DFT results

PBEsol gives a S dopant on an O site in alpha-aluminum oxide (R-3c) (charge state +4, S relaxed off-center, resembling an interstitial–vacancy pair) a S–Al distance for the 2nd nearest Al atom among the neighbors of S and of its initial site of 2.39 Å, a spring constant for stretching between sulfur and the 2nd closest aluminum atom adjacent to it or to its initial position of 5.7 eV/Å², a S–Al distance for the 3rd nearest Al atom among the neighbors of S and of its initial site of 2.91 Å, a stretching constant k(S–Al) for the 3rd nearest Al among atoms neighboring S or its starting site of 1.4 eV/Å², a sulfur–aluminum separation for the 4th closest Al in the combined coordination environment of S and its unrelaxed site of 3.27 Å and a stretching constant k(S–Al) for the 4th nearest Al among atoms neighboring S or its starting site of 1.0 eV/Å².